{"compound": "VFeIr2", "space_group": "P4/mmm, tetragonal", "method": "DFT-r2SCAN", "nearest neighbours (Fe–Ir) [Å]": 2.64, "nearest neighbours (V–Ir) [Å]": 2.64}
{"compound": "Pd4BiSb", "space_group": "C2/m, monoclinic", "method": "DFT-r2SCAN", "nearest neighbours (Pd–Bi) [Å]": 2.77, "nearest neighbours (Pd–Sb) [Å]": 2.78}
{"compound": "Ba2PdGa3Ge4", "space_group": "P-4m2", "method": "DFT-r2SCAN", "nearest neighbours (Ga–Ge) [Å]": 2.62, "nearest neighbours (Pd–Ge) [Å]": 2.64, "nearest neighbours (Ba–Pd) [Å]": 3.46}
{"compound": "Zr4CoGa12", "space_group": "Im-3m, cubic", "method": "DFT-r2SCAN", "nearest neighbours (Co–Ga) [Å]": 2.35, "nearest neighbours (Ga–Ga) [Å]": 2.72, "nearest neighbours (Zr–Ga) [Å]": 2.92}